the Σ5 (001) twist grain boundary in fcc Rh; DFT (r2SCAN); minimum Rh–Rh separation 2.46 angstrom